Calculated properties

compound; space group; case; theory; remark; result
monoclinic In₃AsS₃; Cm; uniaxially strained by +1.5% along [001]; MACE-MPA-0+D3(BJ) (machine-learned potential); -; lowest optical-branch frequency at the BZ center (negative for an imaginary mode) 34.39 1/cm
trigonal GaAl₂P₃; P3m1; under 1 GPa; EV93; -; computed bandgap 2.04 eV
MgCd2ZnO4; Imma; -; r2SCAN meta-GGA; -; volume per atom 11.3 Å3/atom
LaCdZnAl2; I-4m2; -; HSE06 hybrid DFT; -; mean density of states in a window of roughly ±0.2 eV centred on EF 0.215 states/eV per atom
YSc2In3S6; C2/m; -; DFT-LDA; doubtful: it includes the strain energy of another functional's geometry; formation energy per atom -1.43 eV/atom
monoclinic Cu₂HgCl₂Br₂; C2; -; HSE06 hybrid DFT; -; formation energy per atom -0.63 eV/atom
tetragonal Cu₂MnI₄; I4̄2m; -; MACE-MPA-0 (machine-learned potential); -; formation energy per atom -0.42 eV/atom
Sc3CuAl2; P4/mmm; -; r2SCAN meta-GGA; -; formation energy per atom -0.43 eV/atom
tetragonal Ga₅NAs₄; I4̄; -; MACE-MPA-0 (machine-learned potential); without LO-TO splitting; maximum zone-center phonon frequency (no LO-TO splitting) 365 1/cm
AcSCl; F-43m; -0.5% biaxial strain in the (111) plane; HSE06 hybrid DFT; -; volume per atom 28.9 Å3/atom
orthorhombic TaNbCr₄C₄N₂; Imm2; -; r2SCAN meta-GGA; -; "mean density of states in a window of roughly ±0.4 eV centred on EF 0.326 states/eV per atom; ω_max(Γ) of the simulation cell 688.0 1/cm; ΔE_mix vs. Amm2 NbCr₂C₂N and Amm2 TaCr₂C₂N 0.480 meV per atom"
Hf4LiCu; Cmmm; -; PET-OMat-S (machine-learned potential); -; formation energy per atom -0.01 eV/atom